Simulation summary

[HSE06] Bi3SbTe6 (R-3m), interstitial H, an ordered alloy (remark: a lower state may be missing; spin-orbit coupling matters here, and is left out; this method missed its lab check): (+/-) defect level above the top of the valence band = 0.48 eV, (+/-) defect level below the bottom of the conduction band = 0.24 eV
[HSE06] β-Si3N4 (P63/m), O on N's site next to a vacancy of N, on the N site with 3 Si neighbours at a mean 1.73 Å and the N site with 3 Si neighbours at a mean 1.74 Å, net spin 0 μB at charge +2 and 1 μB at charge +1, in a metastable form at charge +2 (remark: one charge is never the lowest (negative U); the pair isn't bound at some charges): (2+/+) defect level above the top of the valence band = 1.77 eV, (2+/+) defect level below the bottom of the conduction band = 3.99 eV
[PBEsol on r2SCAN geometries] Ni atom dissolved interstitially in amorphous AlN, mean of per-cell minimum-energy sites (remark: not checked against measurements; a learned potential made the glass): (2+/+) defect level above the top of the valence band = 0.41 eV, (+/0) defect level above the top of the valence band = 0.63 eV
[DD-r2SCAN] cadmium telluride (CdTe), Au_Cd defect, M_tot = 1 μ_B at q = 0, M_tot = 0 μ_B at q = -1: (0/-) defect level above the top of the valence band = 0.47 eV, (0/-) defect level below the bottom of the conduction band = 1.33 eV; vs observed: CdTe (F-43m): defect level above the valence band = 263 meV (for Au, acceptor on Cd site, 1s3/2 ground state), defect level above the valence band = 263 meV (for Au, acceptor, substitutional on Cd site, photoluminescence)
[G₀W₀@r2SCAN + r2SCAN+rVV10 relaxation energies] Mg3CdTe4 (P-43m), interstitial B, an ordered alloy (remark: a lower state may be missing; spin-orbit coupling matters here, and is left out; the host's gap may be too narrow; not converged with the cell's size; not checked against measurements): (+/0) defect level above the top of the valence band = 2.14 eV, (0/-) defect level above the top of the valence band = 2.46 eV
[HSE06] ScAl7N8 (Cm), interstitial Mn, an ordered alloy (remark: a lower state may be missing; less sure for a partly filled d or f shell; the host's gap may be too narrow; this method missed its lab check): (+/-) defect level above the top of the valence band = 4.24 eV, (+/-) defect level below the bottom of the conduction band = 1.10 eV
[DD-RSH-CAM] rhombohedral YOF (R-3m), Cd on Y's site (remark: the carriers may be the host's own; a charge may not be stable; the host's gap may be too wide; this method missed its lab check): (-/3-) defect level above the top of the valence band = 7.43 eV, (-/3-) defect level below the bottom of the conduction band = 1.09 eV, (3-/4-) defect level above the top of the valence band = 7.86 eV, (3-/4-) defect level below the bottom of the conduction band = 0.66 eV
[HSE06] wurtzite cadmium selenide (P63mc, no. 186), Ir_Cd defect (remark: spin-orbit coupling matters here, and is left out; less sure for a partly filled d or f shell; a charge may not be stable): (2+/+) defect level above the top of the valence band = 0.18 eV, (2+/+) defect level below the bottom of the conduction band = 1.40 eV
[HSE06] rhombohedral barium titanate (R3m, no. 160), vanadium dopant on a titanium site (remark: less sure for a partly filled d or f shell; a charge may not be stable; the host's gap is unsure; this method missed its lab check): (-/2-) defect level above the top of the valence band = 3.30 eV, (-/2-) defect level below the bottom of the conduction band = 0.85 eV
[r²SCAN] La atom dissolved interstitially in amorphous La2Si2O7, mean of per-cell minimum-energy sites (remark: not checked against measurements; a learned potential made the glass): (3+/+) defect level above the top of the valence band = 3.71 eV
[DD-RSH-CAM] ordered Ge0.25Si0.75 (P-4m2), cerium-on-germanium substitution, an ordered alloy (remark: less sure for a partly filled d or f shell; a charge may not be stable; this method missed its lab check): (+/0) defect level above the top of the valence band = 0.35 eV, (+/0) defect level below the bottom of the conduction band = 0.52 eV, (0/-) defect level above the top of the valence band = 0.50 eV, (0/-) defect level below the bottom of the conduction band = 0.37 eV
[DD-r2SCAN] bixbyite indium oxide (Ia-3, no. 206), V_In-Mo_In complex, 6-fold O-coordinated In site (mean distance 2.18 Å) and 6-fold O-coordinated In site (mean distance 2.19 Å), total magnetic moment 1 μB for q = +1 and 0 μB for q = 0 (remark: one charge is never the lowest (negative U)): (+/0) defect level above the top of the valence band = 1.61 eV, (+/0) defect level below the bottom of the conduction band = 1.91 eV
[HSE06] low quartz (silica), Zr_Si-Ga_Si complex, M_tot = 1 μ_B at q = 0, M_tot = 0 μ_B at q = -1 (remark: the pair isn't bound at some charges): (0/-) defect level above the top of the valence band = 1.66 eV, (0/-) defect level below the bottom of the conduction band = 6.16 eV
[DD-RSH-CAM] Ge4Se3S (P-1), Ta on Ge's site, an ordered alloy, on the 2i site with 1 S + 2 Se neighbours at a mean 2.53 Å (remark: spin-orbit coupling matters here, and is left out; less sure for a partly filled d or f shell): (2+/+) defect level above the top of the valence band = 0.34 eV, (2+/+) defect level below the bottom of the conduction band = 1.07 eV, (+/0) defect level above the top of the valence band = 0.72 eV, (+/0) defect level below the bottom of the conduction band = 0.69 eV, (0/-) defect level above the top of the valence band = 1.11 eV, (0/-) defect level below the bottom of the conduction band = 0.31 eV
[HSE06] HfZrO4 (Pc), Mg on Hf's site next to interstitial H, net spin 1 μB at charge -2 and 0 μB at charge -3 (remark: one charge is never the lowest (negative U); the pair isn't bound at some charges): (2-/3-) defect level above the top of the valence band = 3.29 eV, (2-/3-) defect level below the bottom of the conduction band = 2.33 eV
[rev-vdW-DF2] Ga substituting for Mo in free-standing monolayer 2H-MoSe2 (remark: such values missed their lab check): (-/2-) defect level above the top of the valence band = 1.58 eV, (-/2-) defect level below the bottom of the conduction band = -0.09 eV, position of the -1/-2 defect transition level relative to E_vac = -3.95 eV
[r2SCAN with HSE06 band edges] normal spinel magnesium aluminate, Cl_i defect (remark: a lower state may be missing; not converged with the cell's size; the host's gap may be too narrow; the guest may have taken a host atom's site): (+/0) defect level above the top of the valence band = 3.49 eV, (+/0) defect level below the bottom of the conduction band = 3.69 eV
[r²SCAN] indium phosphide (InP), P_In-Mg_In complex, energetically preferred configuration in each charge state (remark: one charge would lose its carrier to a band): (0/-) defect level above the top of the valence band = 1.05 eV, pressure coefficient of ε(0/-1) − EV = -5 meV/GPa, pressure dependence of the (0/-1) level depth below EC, d(EC − ET)/dP = 91 meV/GPa
[DD-r2SCAN] beta-gallium oxide, H_i-Zn_Ga complex, Ga site with O coordination number 4 and average bond distance 1.84 Å, supercell moment 1 μB for charge +1, 0 μB for charge 0: (+/0) defect level above the top of the valence band = 1.41 eV, (+/0) defect level below the bottom of the conduction band = 4.13 eV
[HSE06] macedonite (lead titanate), Rh_Ti defect (remark: less sure for a partly filled d or f shell; a lower state may be missing; the host's gap is unsure): (-/2-) defect level above the top of the valence band = 2.26 eV, (-/2-) defect level below the bottom of the conduction band = 0.86 eV
[DD-RSH-CAM] ZrO2 (Pca21), interstitial Fe (remark: a lower state may be missing; less sure for a partly filled d or f shell; a charge may not be stable; this method missed its lab check): (+/0) defect level above the top of the valence band = 5.36 eV, (+/0) defect level below the bottom of the conduction band = 1.11 eV, (0/-) defect level above the top of the valence band = 5.60 eV, (0/-) defect level below the bottom of the conduction band = 0.88 eV, (-/2-) defect level above the top of the valence band = 5.61 eV, (-/2-) defect level below the bottom of the conduction band = 0.87 eV
[G₀W₀@r2SCAN + r2SCAN relaxation energies] alpha-alumina, P_i defect (remark: a lower state may be missing; the guest may have taken a host atom's site; the host's gap may be too narrow; not converged with the cell's size; not checked against measurements): (-/3-) defect level above the top of the valence band = 6.94 eV
[r2SCAN+rVV10 with HSE06 band edges] cristobalite-like germanium diselenide (I-42d, no. 122), Ba_Ge defect (remark: a charge may not be stable): (2+/+) defect level above the top of the valence band = 0.51 eV, (2+/+) defect level below the bottom of the conduction band = 1.86 eV, (+/0) defect level above the top of the valence band = 0.71 eV, (+/0) defect level below the bottom of the conduction band = 1.66 eV
[HSE06] cubic Y2O3 (Ia-3), Sc on Y's site, on the Y site with 6 O neighbours at a mean 2.28 Å, net spin 0 μB at charge 0 and 1 μB at charge -1 (remark: the host itself traps this carrier about as well): (0/-) defect level above the top of the valence band = 5.42 eV, (0/-) defect level below the bottom of the conduction band = 0.24 eV
[PBEsol on r2SCAN geometries] Mo atom dissolved interstitially in amorphous Sc2O3, mean of per-cell minimum-energy sites (remark: not checked against measurements; a learned potential made the glass): (6+/5+) defect level above the top of the valence band = 1.19 eV, (5+/4+) defect level above the top of the valence band = 1.78 eV, (4+/3+) defect level above the top of the valence band = 2.48 eV
[G₀W₀@r2SCAN + r2SCAN relaxation energies] zinc-blende ZnS, P_i defect (remark: a lower state may be missing; a charge may not be stable; the host's gap may be too narrow; not converged with the cell's size; not checked against measurements): (2+/+) defect level above the top of the valence band = 0.83 eV
[HSE06] 4H-silicon carbide, Fe_Si defect, h configuration on the Si sublattice, M(q = +1) = 3 μ_B, M(q = 0) = 4 μ_B (remark: the spin is unsure): (+/0) defect level above the top of the valence band = 0.47 eV, (+/0) defect level below the bottom of the conduction band = 2.67 eV
[r²SCAN] germanium (Ge), V_Ge-Bi_Ge complex, energetically preferred configuration in each charge state (remark: the spin is unsure): (0/-) defect level above the top of the valence band = 0.06 eV, pressure coefficient of ε(0/-1) − EV = -2 meV/GPa, pressure dependence of the (0/-1) level depth below EC, d(EC − ET)/dP = 49 meV/GPa
[r2SCAN with HSE06 band edges] Al3InP4 (P-43m, no. 215), Pt_Al defect, ordered phase of the alloy (remark: spin-orbit coupling matters here, and is left out; less sure for a partly filled d or f shell; the host's gap may be too narrow): (+/0) defect level above the top of the valence band = 0.78 eV, (+/0) defect level below the bottom of the conduction band = 1.62 eV, (0/-) defect level above the top of the valence band = 1.36 eV, (0/-) defect level below the bottom of the conduction band = 1.04 eV, (-/2-) defect level above the top of the valence band = 1.99 eV, (-/2-) defect level below the bottom of the conduction band = 0.42 eV
[DD-RSH-CAM] cubic boron arsenide, Sr_B defect (remark: not converged with the cell's size; this method missed its lab check): (+/0) defect level above the top of the valence band = 0.36 eV, (+/0) defect level below the bottom of the conduction band = 1.43 eV
[DD-r2SCAN] rutile germanium dioxide, Tc_Ge defect, energetically preferred configuration in each charge state (remark: not checked against measurements): (2+/+) defect level above the top of the valence band = 0.84 eV, pressure coefficient of ε(+2/+1) − EV = -2 meV/GPa, pressure dependence of the (+2/+1) level depth below EC, d(EC − ET)/dP = 54 meV/GPa
[DD-RSH-CAM] stibnite antimony trisulfide, Be_Sb defect, substitutional on Wyckoff letter c (multiplicity 4), sulfur coordination number 6, mean neighbour distance 2.84 Å (remark: this method missed its lab check): (+/-) defect level above the top of the valence band = 0.73 eV, (+/-) defect level below the bottom of the conduction band = 1.09 eV